Calculated properties

Pd(100) with subsurface interstitial H, most stable subsurface site within 2.15 Å of the surface, 1.6 H per nm²
functional: rev-vdW-DF2
largest displacement of a host atom: 0.19 Å
strain energy of the host lattice: 0.19 eV

transition state for diffusion of N into the Si-terminated C54-TiSi2(111) surface, axes a < b < c, 1.5 N atoms/nm², between its most stable site up to 2.15 Å deep and that 2.15 to 4.3 Å deep
functional: rev-vdW-DF2
remark: the clean surface is partly reconstructed
largest displacement of a host atom: 0.43 Å
strain energy of the host lattice: 1.13 eV

subsurface interstitial N under the Al/Ni-terminated NiAl(110) surface, 1.4 N atoms/nm², most stable site 2.15 to 4.3 Å deep
functional: rev-vdW-DF2
largest displacement of a host atom: 0.43 Å
strain energy of the host lattice: 0.90 eV

the transition state for diffusion of H into the Mo(110) surface, 1.8 H atoms/nm², between its most stable site on the surface and that up to 2.15 Å deep
functional: rev-vdW-DF2
largest displacement of a host atom: 0.25 Å
strain energy of the host lattice: 0.37 eV

activated complex for oxygen diffusion into the (111) face of Al3Sc terminated by aluminum and scandium, 1.1 O atoms per nm², between the lowest-energy site up to 2.15 Å below the surface and the lowest-energy site 2.15–4.3 Å below it
functional: rev-vdW-DF2
largest displacement of a host atom: 0.29 Å
strain energy of the host lattice: 0.50 eV

subsurface interstitial F under the Al/Ir-terminated IrAl(110) surface, the most weakly bound atom of an adsorbed layer of 9.8 F atoms/nm² (5 per cell), with the others left on the surface, most stable site 2.15 to 4.3 Å deep
functional: rev-vdW-DF2
remark: the layer reconstructs the surface, and other reconstructions may be lower; a whole plane shifted sideways, so it may depend on the slab's size; metastable, as a structure with a displaced host atom lies over 1 eV lower
largest displacement of a host atom (in the cell, from all its F atoms together): 1.50 Å
strain energy of the host lattice (in the cell, from all its F atoms together): 5.22 eV

subsurface interstitial H under the Al-terminated RuAl(100) surface, 1.4 H atoms/nm², most stable site 2.15 to 4.3 Å deep
functional: rev-vdW-DF2
largest displacement of a host atom: 0.13 Å
strain energy of the host lattice: 0.19 eV

subsurface interstitial H under the ferromagnetic Co(0001) surface, 2.1 H nm⁻², minimum-energy site for 2.15 Å ≤ depth ≤ 4.3 Å
functional: rev-vdW-DF2
largest displacement of a host atom: 0.04 Å
strain energy of the host lattice: 0.06 eV